Simulation summary

Zn11Fe4PtI32 (P1)
functional: r2SCAN+rVV10
bulk modulus: 9 GPa